First-principles data

Ti₄O₅ in I4/m, biaxial ε∥ = +2%, (001) plane | GGA-PBEsol | volume 10.1 Å³ per atom
ordered InSe₀.₅S₀.₅ in P6̄m2 | rev-vdW-DF2 | mean electron effective mass 0.09 electron masses
C₁₆H₆F₄N₂O₂ in P2₁/c, at 4 gigapascals | optPBE-vdW | mean electron effective mass 3.91 electron masses
Cu₂In₂SnSb in R3m | r²SCAN+rVV10 | computed band gap 0.00 eV
PdPtB in Cm | HSE (remark: doubtful: it includes the strain energy of another functional's geometry) | formation energy -0.40 eV per atom
2H-CuCrO₂, UUDD spin arrangement | LDA+U | net magnetic moment 0.00 μB per atom
ZnO in R3m | HSE | computed band gap 2.45 eV [lab value: ZnO (P63mc): band gap = 3.44 eV (0 K, direct)]
ScGe₂BiSe₅ in R3m | DFT-LDA | density of states within about 0.2 eV of the Fermi level 0.184 states/eV per atom